crystal  space group  case  functional  remark  result
Li2BiNbO6  R-3  -  PET-OMat-S (machine-learned potential)  -  bulk modulus B0 120 GPa
K2Sb2Al2O7  No. 164  +1.2% shear strain between [1-100] and [0001]  PBE+D3  -  computed bandgap energy 3.46 eV
BiSbSeTe2  -  sheet, +4% biaxial strain in its plane  PBEsol  -  computed bandgap energy 0.32 eV
In2GeSiO7  Cm  -2% uniaxial strain along [010]  SevenNet-l3i5 (machine-learned potential)  -  V/N 12.8 Å³ per atom
CdBr2  -  sheet, -0.75% biaxial strain in its plane  PET-OMat-S (machine-learned potential)  without LO-TO splitting  highest Γ-point phonon frequency 170 cm-1
SnPbO2  No. 129  -  rev-vdW-DF2  -  V/N 19.3 Å³ per atom
W2MoS5Se  Cm  -1% uniaxial strain along [010]  PBE  -  computed bandgap energy 0.88 eV
CdGeAs4C2  No. 187  -  MACE-MPA-0 (machine-learned potential)  -  lowest zone-center optical phonon frequency (negative if imaginary) -134.5 cm-1